First-principles data

When an In atom (neighbours O at 2.06, 2.08, 2.10, 2.19 and 2.20 Å; nearest metal Ga at 3.24 Å; 2.18 Å from the defect) at an O vacancy (charge +2; the missing O was bonded to 4 In; nearest metals In at 2.2 Å, In at 2.4 Å, In at 2.7 Å, In at 2.7 Å and In at 3.3 Å) in a-InGaO (In:Ga = 3:1) is calculated with r²SCAN (remark: such values missed their lab check, which had only other elements; a learned potential made the glass; includes a lasting rearrangement of the glass), the nuclear quadrupole interaction constant C_Q(¹¹⁵In) is 222 MHz and the asymmetry ηQ of the quadrupole coupling tensor is 0.85.